First-principles data

compound  symmetry  case  method  remark  ΔE_form (+1% strain, uniaxial stress ∥ [100], q = -1, EF at VBM, most stable orientation) [meV]
rhombohedral LaAlO3  R-3c  Sn on Al's site, in its lowest form at each charge  DFT-HSE06  rough, as the host's stress is far from linear; it may have changed its form; a charge isn't stable at this strain; not checked against measurements  -316